First-principles data

crystal; symmetry; theory; remark; result
monoclinic Pt2S2SeSn2Te5; Cm; PBEsol; without LO-TO splitting; highest Γ-point phonon frequency 261 cm-1
orthorhombic Ge2IrPd; Pmc21; SevenNet-l3i5 (machine-learned potential); -; E_form -0.4 eV/atom